tetragonal silver bismuth technetium fluoride Ag20Bi3TcF32 in #82 by HSE → calculated band gap 2.5 eV